DFT results

SrBiF7 (P21/m) was studied in r2SCAN, where its stiffness coefficient c46 equals -2.6 GPa.
Within r2SCAN, Sc6Ir5Zn (Immm) is found to have a stiffness coefficient c11 of 260 GPa, a stiffness coefficient c12 of 120 GPa, a stiffness coefficient c13 of 98.4 GPa, a stiffness coefficient c22 of 249 GPa, a stiffness coefficient c23 of 115 GPa and a stiffness coefficient c33 of 264 GPa.
Within r2SCAN, Ag4SbSn (P4mm) is found to have a stiffness coefficient c11 of 100 GPa, a stiffness coefficient c12 of 58.9 GPa, a stiffness coefficient c13 of 64.8 GPa, a stiffness coefficient c33 of 134 GPa, a stiffness coefficient c44 of 8.3 GPa and a stiffness coefficient c66 of 27.6 GPa.
InZnZr (Amm2) was studied in r2SCAN, where its stiffness coefficient c11 equals 154 GPa, its stiffness coefficient c12 equals 78.4 GPa, its stiffness coefficient c13 equals 61.8 GPa, its stiffness coefficient c22 equals 146 GPa, its stiffness coefficient c23 equals 62.2 GPa and its stiffness coefficient c33 equals 173 GPa.
BLaPdPt3 (P6/mmm) was studied in r2SCAN, where its stiffness coefficient c11 equals 290 GPa, its stiffness coefficient c12 equals 126 GPa, its stiffness coefficient c13 equals 114 GPa, its stiffness coefficient c33 equals 292 GPa and its stiffness coefficient c44 equals 48.9 GPa.
Within r2SCAN, Sc3HfFe8 (R3m) is found to have a stiffness coefficient c11 of 248 GPa, a stiffness coefficient c12 of 86.1 GPa, a stiffness coefficient c13 of 78.3 GPa, a stiffness coefficient c33 of 255 GPa, a stiffness coefficient c44 of 72.3 GPa and a stiffness coefficient c14 of -11.4 GPa.
Within r2SCAN, CrS4TiV (Cm) is found to have a stiffness coefficient c44 of 65.5 GPa, a stiffness coefficient c55 of 55.9 GPa, a stiffness coefficient c66 of 57.2 GPa, a stiffness coefficient c15 of -11.2 GPa, a stiffness coefficient c25 of 11.5 GPa and a stiffness coefficient c35 of 13.5 GPa.
Within r2SCAN, CaIn4Pd2Sr (Amm2) is found to have a stiffness coefficient c44 of 24.1 GPa, a stiffness coefficient c55 of 27.9 GPa and a stiffness coefficient c66 of 51.1 GPa.
AgIr2Sc4 (R-3m) was studied in r2SCAN, where its stiffness coefficient c11 equals 170 GPa, its stiffness coefficient c12 equals 95.4 GPa, its stiffness coefficient c13 equals 94.5 GPa, its stiffness coefficient c33 equals 170 GPa, its stiffness coefficient c44 equals 51.1 GPa and its stiffness coefficient c14 equals 13.2 GPa.
Within r2SCAN, ZnAl (Cm) is found to have a stiffness coefficient c11 of 162 GPa, a stiffness coefficient c12 of 51.3 GPa, a stiffness coefficient c13 of 53.2 GPa, a stiffness coefficient c22 of 130 GPa, a stiffness coefficient c23 of 84.1 GPa and a stiffness coefficient c33 of 136 GPa.
Within r2SCAN, Ge2HfO7Sr (C2) is found to have a stiffness coefficient c11 of 239 GPa, a stiffness coefficient c12 of 76.5 GPa, a stiffness coefficient c13 of 99.2 GPa, a stiffness coefficient c22 of 157 GPa, a stiffness coefficient c23 of 108 GPa and a stiffness coefficient c33 of 196 GPa.
Within r2SCAN, AlN2Y3 (P63/mmc) is found to have a stiffness coefficient c11 of 211 GPa, a stiffness coefficient c12 of 63.5 GPa, a stiffness coefficient c13 of 56.2 GPa, a stiffness coefficient c33 of 211 GPa and a stiffness coefficient c44 of 71.7 GPa.
Within r2SCAN, Cr6Ge6Y (Amm2) is found to have a stiffness coefficient c11 of 262 GPa, a stiffness coefficient c12 of 45.5 GPa, a stiffness coefficient c13 of 51.1 GPa, a stiffness coefficient c22 of 152 GPa, a stiffness coefficient c23 of 14.6 GPa and a stiffness coefficient c33 of 159 GPa.
Ni5HfO4(BO3)2 (Pnma) was studied in r2SCAN+U, where its stiffness coefficient c44 equals 49.1 GPa, its stiffness coefficient c55 equals 110 GPa and its stiffness coefficient c66 equals 67.6 GPa.
Cl5PuRb2 (Pnma) was studied in r2SCAN+rVV10, where its stiffness coefficient c11 equals 30.6 GPa, its stiffness coefficient c12 equals 16.6 GPa, its stiffness coefficient c13 equals 11.9 GPa, its stiffness coefficient c22 equals 48.0 GPa, its stiffness coefficient c23 equals 20.4 GPa and its stiffness coefficient c33 equals 32.9 GPa.
GeK3Te3 (C2/c) was studied in r2SCAN+rVV10, where its stiffness coefficient c46 equals 1.7 GPa.
CaNi2O14P4 (P1) was studied in r2SCAN+U, where its stiffness coefficient c11 equals 163 GPa, its stiffness coefficient c12 equals 47.3 GPa, its stiffness coefficient c13 equals 37.5 GPa, its stiffness coefficient c22 equals 83.7 GPa, its stiffness coefficient c23 equals 38.0 GPa and its stiffness coefficient c33 equals 156 GPa.
Pd5Ta (C2/m) was studied in r2SCAN, where its stiffness coefficient c46 equals -32.3 GPa.
Mo2VW4 (P-1) was studied in r2SCAN, where its stiffness coefficient c44 equals 133 GPa, its stiffness coefficient c55 equals 149 GPa, its stiffness coefficient c66 equals 149 GPa, its stiffness coefficient c14 equals -0.1 GPa, its stiffness coefficient c15 equals 0.7 GPa and its stiffness coefficient c16 equals -0.8 GPa.
Within r2SCAN+rVV10, PtVSe4 (Cm) is found to have a stiffness coefficient c46 of -5.6 GPa.
C8H12O2 (P-1) was studied in r2SCAN+rVV10, where its stiffness coefficient c24 equals -2.5 GPa, its stiffness coefficient c25 equals -1.4 GPa, its stiffness coefficient c26 equals 2.2 GPa, its stiffness coefficient c34 equals -2.4 GPa, its stiffness coefficient c35 equals -5.2 GPa and its stiffness coefficient c36 equals 1.6 GPa.
Within r2SCAN, B4Ir5La2 (Fmmm) is found to have a stiffness coefficient c44 of 105 GPa, a stiffness coefficient c55 of 122 GPa and a stiffness coefficient c66 of 107 GPa.
Within r2SCAN, Ag3(SeO4)F (P-43m) is found to have a stiffness coefficient c11 of 75.6 GPa, a stiffness coefficient c12 of 69.3 GPa and a stiffness coefficient c44 of 7.9 GPa.
Within r2SCAN, ZrNi6Zn5 (P2/m) is found to have a stiffness coefficient c46 of 22.2 GPa.
Within r2SCAN+U, Bi2O24P6V3 (P1) is found to have a stiffness coefficient c11 of 102 GPa, a stiffness coefficient c12 of 36.4 GPa, a stiffness coefficient c13 of 61.2 GPa, a stiffness coefficient c22 of 105 GPa, a stiffness coefficient c23 of 56.3 GPa and a stiffness coefficient c33 of 109 GPa.
C10H16MnO9S (P21) was studied in r2SCAN+rVV10, where its stiffness coefficient c44 equals 1.4 GPa, its stiffness coefficient c55 equals 12.0 GPa, its stiffness coefficient c66 equals 8.3 GPa, its stiffness coefficient c15 equals 0.6 GPa, its stiffness coefficient c25 equals 0.7 GPa and its stiffness coefficient c35 equals -3.4 GPa.
Within r2SCAN+rVV10, LaPdSb (P63/mmc) is found to have a stiffness coefficient c11 of 163 GPa, a stiffness coefficient c12 of 101 GPa, a stiffness coefficient c13 of 51.5 GPa, a stiffness coefficient c33 of 106 GPa and a stiffness coefficient c44 of 37.4 GPa.
As2Cl4F6 (P4/n) was studied in r2SCAN+rVV10, where its stiffness coefficient c11 equals 31.3 GPa, its stiffness coefficient c12 equals 5.0 GPa, its stiffness coefficient c13 equals 11.6 GPa, its stiffness coefficient c33 equals 28.2 GPa, its stiffness coefficient c44 equals 8.5 GPa and its stiffness coefficient c66 equals 4.6 GPa.
Within r2SCAN, Ba3O18P4V2 (P-1) is found to have a stiffness coefficient c11 of 125 GPa, a stiffness coefficient c12 of 35.0 GPa, a stiffness coefficient c13 of 33.8 GPa, a stiffness coefficient c22 of 109 GPa, a stiffness coefficient c23 of 40.7 GPa and a stiffness coefficient c33 of 96.7 GPa.
CrCuGeS4 (Imma) was studied in r2SCAN, where its stiffness coefficient c44 equals 68.4 GPa, its stiffness coefficient c55 equals 62.9 GPa and its stiffness coefficient c66 equals 35.7 GPa.
C3H3NO2S2 (P21/c) was studied in r2SCAN+rVV10, where its stiffness coefficient c46 equals -3.0 GPa.
Within r2SCAN+U, BiCr2O6Sr (P1) is found to have a stiffness coefficient c24 of 0.1 GPa, a stiffness coefficient c25 of 16.2 GPa, a stiffness coefficient c26 of -5.3 GPa, a stiffness coefficient c34 of -6.4 GPa, a stiffness coefficient c35 of 10.6 GPa and a stiffness coefficient c36 of -13.7 GPa.